Task: estimate the DFT-PBEsol result for Co5NiIn2 (I4/mmm, tetragonal) (remark: doubtful: the cell and its end members may not have kept one structure).
Answer: mixing energy relative to Ni3In and Co3In in the Pm-3m structure 3.018 meV per atom

Task: estimate the DFT-r2SCAN result for Co3Ni3In2 (Fmmm, orthorhombic) (remark: doubtful: it includes the strain energy of another functional's geometry).
Answer: mixing energy relative to Ni3In and Co3In in the Pm-3m structure -0.814 meV per atom